r2SCAN meta-GGA predicts that Cu4CrTe4 (I-42m) has a Drude plasma energy ħΩ_p of 2.52 eV, an rms electron group velocity at EF of 3.70 ×10⁵ m/s, a bulk resistivity × electron mean free path of 30.0 ×10⁻¹⁶ Ω m², a lowest Drude plasma frequency of 2.22 eV, a ħω_p (max) of 2.66 eV and a ρλ along the most favorable axis of 27.0 ×10⁻¹⁶ Ω m².

r2SCAN meta-GGA gives Fe2ZrIn (Pmma) a Drude plasma energy ħΩ_p of 2.59 eV, an rms electron group velocity at EF of 2.88 ×10⁵ m/s, a bulk resistivity × electron mean free path of 23.2 ×10⁻¹⁶ Ω m², a lowest Drude plasma frequency of 1.14 eV, a ħω_p (max) of 3.10 eV and a ρλ along the most favorable axis of 16.9 ×10⁻¹⁶ Ω m².

r2SCAN meta-GGA gives Sr2Ca3Zn2 (C2/m) a Drude plasma energy ħΩ_p of 2.72 eV, an rms electron group velocity at EF of 3.82 ×10⁵ m/s, a bulk resistivity × electron mean free path of 28.6 ×10⁻¹⁶ Ω m², a lowest Drude plasma frequency of 1.86 eV, a ħω_p (max) of 3.26 eV and a ρλ along the most favorable axis of 21.0 ×10⁻¹⁶ Ω m².

r2SCAN meta-GGA gives La2Nb2N5 (C2/m) a Drude plasma energy ħΩ_p of 2.45 eV, an rms electron group velocity at EF of 4.41 ×10⁵ m/s, a bulk resistivity × electron mean free path of 39.1 ×10⁻¹⁶ Ω m², a lowest Drude plasma frequency of 1.79 eV, a ħω_p (max) of 3.30 eV and a ρλ along the most favorable axis of 24.0 ×10⁻¹⁶ Ω m².

r2SCAN meta-GGA predicts that YZrRuIr (P4mm) has a Drude plasma energy ħΩ_p of 3.52 eV, an rms electron group velocity at EF of 5.90 ×10⁵ m/s, a bulk resistivity × electron mean free path of 25.7 ×10⁻¹⁶ Ω m², a lowest Drude plasma frequency of 3.45 eV, a ħω_p (max) of 3.65 eV and a ρλ along the most favorable axis of 24.9 ×10⁻¹⁶ Ω m².

r2SCAN meta-GGA gives BaSrGaAl (Amm2) a Drude plasma energy ħΩ_p of 2.55 eV, an rms electron group velocity at EF of 2.95 ×10⁵ m/s, a bulk resistivity × electron mean free path of 24.0 ×10⁻¹⁶ Ω m², a lowest Drude plasma frequency of 1.68 eV, a ħω_p (max) of 3.10 eV and a ρλ along the most favorable axis of 16.3 ×10⁻¹⁶ Ω m².

r2SCAN meta-GGA gives ScPd2Cu (P4/mmm) a Drude plasma energy ħΩ_p of 2.75 eV, an rms electron group velocity at EF of 4.14 ×10⁵ m/s, a bulk resistivity × electron mean free path of 37.7 ×10⁻¹⁶ Ω m², a lowest Drude plasma frequency of 2.72 eV, a ħω_p (max) of 2.81 eV and a ρλ along the most favorable axis of 29.7 ×10⁻¹⁶ Ω m².

r2SCAN meta-GGA predicts that Ta2V4Si3C3 (C2/c) has a Drude plasma energy ħΩ_p of 3.22 eV, an rms electron group velocity at EF of 2.98 ×10⁵ m/s, a bulk resistivity × electron mean free path of 15.2 ×10⁻¹⁶ Ω m², a lowest Drude plasma frequency of 2.41 eV, a ħω_p (max) of 3.59 eV and a ρλ along the most favorable axis of 12.7 ×10⁻¹⁶ Ω m².

r2SCAN meta-GGA predicts that LaPt4B (P6/mmm) has a Drude plasma energy ħΩ_p of 3.89 eV, an rms electron group velocity at EF of 6.07 ×10⁵ m/s, a bulk resistivity × electron mean free path of 21.2 ×10⁻¹⁶ Ω m², a lowest Drude plasma frequency of 2.52 eV, a ħω_p (max) of 5.72 eV and a ρλ along the most favorable axis of 10.6 ×10⁻¹⁶ Ω m².

r2SCAN meta-GGA predicts that CaFe6As4 (P-6m2) has a Drude plasma energy ħΩ_p of 1.40 eV, an rms electron group velocity at EF of 1.61 ×10⁵ m/s, a bulk resistivity × electron mean free path of 42.4 ×10⁻¹⁶ Ω m², a lowest Drude plasma frequency of 0.91 eV, a ħω_p (max) of 2.05 eV and a ρλ along the most favorable axis of 20.9 ×10⁻¹⁶ Ω m².

r2SCAN meta-GGA gives VCr2Ni9 (P4/mmm) a Drude plasma energy ħΩ_p of 3.02 eV, an rms electron group velocity at EF of 2.52 ×10⁵ m/s, a bulk resistivity × electron mean free path of 16.7 ×10⁻¹⁶ Ω m², a lowest Drude plasma frequency of 2.13 eV, a ħω_p (max) of 3.38 eV and a ρλ along the most favorable axis of 13.5 ×10⁻¹⁶ Ω m².

r2SCAN meta-GGA gives Ca2RhPdZn (Imm2) a Drude plasma energy ħΩ_p of 4.64 eV, an rms electron group velocity at EF of 6.96 ×10⁵ m/s, a bulk resistivity × electron mean free path of 16.3 ×10⁻¹⁶ Ω m², a lowest Drude plasma frequency of 3.86 eV, a ħω_p (max) of 5.19 eV and a ρλ along the most favorable axis of 13.2 ×10⁻¹⁶ Ω m².

r2SCAN+rVV10 gives Ag3RuBr7 (Cm) a Drude plasma energy ħΩ_p of 0.26 eV, an rms electron group velocity at EF of 1.06 ×10⁵ m/s, a bulk resistivity × electron mean free path of 871 ×10⁻¹⁶ Ω m², a lowest Drude plasma frequency of 0.16 eV, a ħω_p (max) of 0.31 eV and a ρλ along the most favorable axis of 677 ×10⁻¹⁶ Ω m².

r2SCAN meta-GGA gives HfMoSn (I4mm) a Drude plasma energy ħΩ_p of 0.72 eV, an rms electron group velocity at EF of 2.00 ×10⁵ m/s, a bulk resistivity × electron mean free path of 220 ×10⁻¹⁶ Ω m², a lowest Drude plasma frequency of 0.67 eV, a ħω_p (max) of 0.80 eV and a ρλ along the most favorable axis of 182 ×10⁻¹⁶ Ω m².

r2SCAN+rVV10 gives CrTi2Te6 (P-3m1) a Drude plasma energy ħΩ_p of 2.74 eV, an rms electron group velocity at EF of 4.32 ×10⁵ m/s, a bulk resistivity × electron mean free path of 31.0 ×10⁻¹⁶ Ω m², a lowest Drude plasma frequency of 1.68 eV, a ħω_p (max) of 3.14 eV and a ρλ along the most favorable axis of 23.6 ×10⁻¹⁶ Ω m².

r2SCAN meta-GGA gives Pd2CuAl (P4/mmm) a Drude plasma energy ħΩ_p of 6.11 eV, an rms electron group velocity at EF of 8.32 ×10⁵ m/s, a bulk resistivity × electron mean free path of 11.6 ×10⁻¹⁶ Ω m², a lowest Drude plasma frequency of 4.92 eV, a ħω_p (max) of 6.63 eV and a ρλ along the most favorable axis of 9.51 ×10⁻¹⁶ Ω m².